- alpha-Al2O3 [R-3c], F on O's site next to a vacancy of Al, charge -1, spin 1/2, about C1 symmetry, nucleus: Al with 6 O at 1.83 to 1.99 Å, 1.93 Å from the atom with the most spin: PBEsol on HSE06 geometries (remark: the isotropic part lacks core polarization) ²⁷Al isotropic hyperfine coupling constant -17.0 MHz, ²⁷Al anisotropic hyperfine constant b (A∥ = a + 2b) 0.88 MHz
- wurtzite AlN [P63mc], interstitial O, charge -1, spin 1/2, about Cs symmetry, nucleus: Al with 4 N at 1.91 to 1.96 Å and 1 O at 1.95 Å, 1.91 Å from the atom with the most spin, mean of 2 alike: DD-PBE0 on HSE06 geometries (remark: this charge is never the stable one; the isotropic part lacks core polarization) ²⁷Al isotropic hyperfine coupling constant -11.5 MHz, ²⁷Al anisotropic hyperfine constant b (A∥ = a + 2b) 2.37 MHz